* intermetallic HfTiZr6Pd4 in I4mm, #107: r2SCAN formation enthalpy -0.49 eV per atom